With r2SCAN+rVV10, we obtain for Pca21-phase HfO2 doped with 6.25% Gd and 6.25% Sc (cation-site basis) and containing 3.12% compensating O vacancies (O-site basis) (zero external stress, one special quasi-random Hf28Gd2Sc2O62 cell, domain-wall-free switching with interchange of the spacer and polar layers) a mean anion displacement relative to the cations of 0.501 Å and an effective charge per anion over the polarization reversal path of -1.95 e.
Calculations on a Zn atom (bonded to 4 O; 3.38 Å from the defect) at an O vacancy (charge 0; the missing O was bonded to 2 Ga and 1 Zn; nearest metals Ga at 1.4 Å, Ga at 1.6 Å, Zn at 1.7 Å, Zn at 3.3 Å and Zn at 3.4 Å) in amorphous Ga-Zn oxide (Ga:Zn = 1:5) with r²SCAN (remark: such values missed their lab check; a learned potential made the glass) yield a C_Q(⁶⁷Zn) of 15.4 MHz and a quadrupolar asymmetry parameter ηQ of 0.54.
With r²SCAN, we obtain for interstitial silicon in cubic boron nitride a shortest Si–N bond length, q = +4 of 1.63 Å.
With ωB97X-D3(BJ), we obtain for the gas-phase formation of MoH(O)2Cl and BH2Cl from MoO2Cl2 and BH3 via ligand exchange a S(products) − S(reactants) at 298 K and 1 bar of 22.7 J/(mol K) and a zero-point energy correction to the reaction enthalpy of 1.4 kJ/mol.
With RPBE//rev-vdW-DF2, we obtain for the reaction Si2H6* + Cl* → SiH3SiH2* + HCl* on Mo/Si-terminated tetragonal MoSi2(110) (remark: an adsorbate has partly split) a transition-state energy relative to the separately adsorbed reactants of 1.13 eV.
With r²SCAN, we obtain for an N vacancy near the interface of Si2N2O on Si(001) (1.4 Å into the amorphous Si2N2O from interface 1, total charge +2, reaction: H in the N vacancy → the vacancy + H on a nearby anion) (remark: one path at one site in one model; not checked against measurements) a barrier for the forward reaction of 1.46 eV.
With r2SCAN+rVV10 with PBEsol's Born charges and ε∞, we obtain for Ga/Ta-substituted SrTiO3 in the perovskite structure (1 Ti-site Ga and 1 Ti-site Ta per 8 f.u.) (lowest arrangement found, stress-free, space group R3, pseudocubic axes a ≤ b ≤ c, single domain at 0 K and fixed strain) (remark: this method missed its lab check; functionals disagree over twofold along one direction; functionals disagree on whether it's polar; the cell is polar, so this may be a frozen ferroelectric's response; omits the quantum motion that keeps real SrTiO3 non-polar) a smallest eigenvalue of the static dielectric tensor of 233, an intermediate principal component of the diagonalized static dielectric tensor of 268 and a maximum principal static relative permittivity of 268.
Calculations on MoOCl4 adsorbed on Mo(321) with detailed balance with unit sticking on r2SCAN+rVV10//rev-vdW-DF2 (remark: the same calculation in rev-vdW-DF2 missed its lab check on binding energies) yield a log₁₀ of the desorption rate coefficient in s⁻¹ at 200 °C of -62.4, a log₁₀ of the desorption rate coefficient in s⁻¹ at 300 °C of -48.5 and a log₁₀ of the desorption rate coefficient in s⁻¹ at 400 °C of -38.7.
With RPBE on rescaled r2SCAN geometries, we obtain for a free-standing (100) slab, 0.18 nm thick, of copper [Fm-3m] (1 monolayer, 300 K, transport along [001]) (remark: not checked against measurements) a ballistic conductance divided by width (Gb/W) of 3.10 G₀/nm, a specific ballistic conductance Gb/A of 1.31 ×10¹⁵ S/m², an area-normalized ballistic conductance relative to bulk of 1.25 and a relative conductivity σ/σ_bulk (constant-τ approximation, same τ for both) of 1.32.
Calculations on the reaction O-AlCl2* + H2O → O-AlCl(OH)* + HCl (co-reactant's ligand exchange; following O-H* + AlCl3 → O-AlCl2* + HCl; the grafted Al is bonded to one O and one OH of the surface) on α-cristobalite SiO2(101) with 4.9 Q3 silanols (single Si-OH) per nm² (cell cross-section 1.63 nm² parallel to the surface) with RPBE//r2SCAN+rVV10 (remark: not checked against measurements) yield a reactant adsorption energy (negative if bound) of -0.59 eV, a ΔE_rxn from the separated reactants to the separated products of 0.22 eV, a best-site reaction energy including product desorption, from separated reactants to separated products (best of the sites found) of 0.10 eV, a pre-desorption reaction energy, from separated reactants to adsorbed products of 0.06 eV and a desorption energy of the volatile product of 0.16 eV.
Calculations on the reaction Ru(tmm)(CO)3 → C7H5O3Ru* + H* (by C-H scission; Ru(tmm)(CO)3 = tricarbonyl(trimethylenemethane)ruthenium) at a full inhibitor layer of methanethiol (bound by MeSH → CH3S* + ½ H2; 6.3 per nm²) on clean Ru(0001) surface (at a gas pressure of 10 Pa, in a 1.57 nm² simulation cell) with transition-state theory on rev-vdW-DF2//r2SCAN+rVV10 (remark: not checked against measurements; an unconfirmed saddle; assumes that the H is carried off; the inhibitors move aside, over an unknown barrier; with estimated vibrations) yield a log10 of the site-normalized net reaction rate in s⁻¹ at 150 °C, with competing channels neglected of -23.9, a log10 of the site-normalized net reaction rate in s⁻¹ at 250 °C, with competing channels neglected of -19.6 and a log10 of the site-normalized net reaction rate in s⁻¹ at 350 °C, with competing channels neglected of -16.6.
Calculations on a surface Al atom (bonded to 5 O, and to O of the adsorbate; 1.9 Å below the adsorbate-free surface's top heavy atom) beside intact adsorbed tBuCOOH on am-Al2O3 with a surface OH concentration of 7.2 per nm² (adsorbed at an areal density of 0.90/nm²) with r2SCAN ΔSCF on r2SCAN+rVV10 geometries (remark: one small patch, and a learned potential made the glass; the surface is metastable, as it has a lower form) yield an Al 2p3/2 relative binding energy (substrate line set to zero) of 0.81 eV, an Al 2p3/2 initial-state shift vs. the substrate line of 0.70 eV and a final-state component of the Al 2p3/2 CLS (referenced to the substrate line) of 0.11 eV.